Ba$_5$YC$_6$ (C2/m, no. 12)
functional: MACE-MPA-0 (machine-learned potential)
remark: without LO-TO splitting
highest Γ-point phonon frequency: 299 cm⁻¹

strontium hexaboride (Pm$\bar{3}$m, no. 221), uniaxially strained by -2.25% along [110]
functional: DFT-PBEsol
remark: without LO-TO splitting
highest Γ-point phonon frequency: 1242 cm⁻¹

ordered HfGa$_{0.5}$Al$_{1.5}$ (R$\bar{3}$m, no. 166)
functional: DFT-PBEsol
remark: without LO-TO splitting
highest Γ-point phonon frequency: 481 cm⁻¹

cobalt platinum nickel silicide CoPtNiSi3 (Pmm2)
functional: PET-OMat-S (machine-learned potential)
remark: doubtful: it relaxed to a cell whose proportions differ from the given one's by over 8%; without LO-TO splitting
highest Γ-point phonon frequency: 407 cm⁻¹

MnCu5P (P4/mmm)
functional: MACE-MPA-0 (machine-learned potential)
remark: without LO-TO splitting
highest Γ-point phonon frequency: 283 cm⁻¹

ordered InP$_{0.75}$As$_{0.25}$ (R3m, no. 160)
functional: DFT (r2SCAN)
remark: without LO-TO splitting
highest Γ-point phonon frequency: 331 cm⁻¹

L12 TiPd$_3$, under biaxial strain of -2.4% in the (111) plane
functional: SevenNet-l3i5 (machine-learned potential)
remark: without LO-TO splitting
highest Γ-point phonon frequency: 242 cm⁻¹

ZnSbAs (P3m1, no. 156)
functional: DFT-PBEsol
remark: without LO-TO splitting
highest Γ-point phonon frequency: 153 cm⁻¹